First-principles data

Calculations on a Ga atom (bonded to 4 O; 2.99 Å from the defect) at an O vacancy holding one H (charge -1; as H on metal; the missing O was bonded to 2 Ga and 1 Zn; nearest metals Zn at 1.8 Å, Ga at 1.8 Å, Ga at 2.4 Å, Ga at 3.0 Å and Ga at 3.2 Å) in amorphous gallium-zinc oxide (2:1 Ga:Zn) with r²SCAN (remark: not checked against measurements; a learned potential made the glass; it may ionize in a larger cell; metals trap two of the electrons; without the cell's charged background, about 0.2 eV higher per unit of positive charge; with the core hole its sign may differ) yield a Ga 1s XPS binding energy shift (initial-state approximation) referenced to the mean of all Ga sites in the defect-free film of -0.35 eV and an initial-state contribution to the Ga 1s binding energy shift, referenced to the same atom with no defect present of -0.06 eV.